Simulation summary

CuIn4Pd (I422, No. 97), (100) face, film 13.2 angstroms in thickness / HSE06 / WF: 4.08 eV
YB4 (P4/mbm), (101) surface, 5.2 Å film / TM / WF: 3.96 eV; vs expt.: YB4 (phase not stated): work function = 3.2 eV (1530 to 1890 K, Richardson value, powder cathode on Ta after conditioning, thermionic emission)
Fe3N2 (Pnma), (100) surface, 8.5 Å film / HISS (remark: doubtful) / WF: 3.48 eV
RuCo2Al (Fm-3m), (110) surface, 8.2 Å film / TASK (remark: doubtful) / WF: 4.45 eV
manganese disilicide (MnSi2), (001)-oriented film, ca. 15 Å thick, outermost silicon exchanged for gold / HSEsol (remark: doubtful) / WF: 4.85 eV
diiridium trisulfide (Ir2S3) (Pbcn, No. 60), (010) face, film 6.0 angstroms in thickness / PBEsol / WF: 5.33 eV
AgAu2Mg4Rh (R-3m, No. 166), (11-20) face, film 11.3 angstroms in thickness / HSE06 / WF: 4.12 eV
IrMnTiZn, (110)-oriented film, ca. 8 Å thick, outermost titanium exchanged for tantalum / PBEsol / WF: 4.72 eV
Fe2Co5Ni2Si (P4/mmm), (110) surface, 6.9 Å film / PBEsol / WF: 4.78 eV
CHf4N (I41md, No. 109), (100) face, film 3.8 angstroms in thickness / r2SCAN / WF: 3.77 eV
Au3Cu2In3Pd (P-62m, No. 189), (10-10) face, film 13.2 angstroms in thickness / r²SCAN+SOC / WF: 4.78 eV
In3Se2S2 (C2/m), (010) surface, 9.6 Å film / PBEsol / WF: 4.71 eV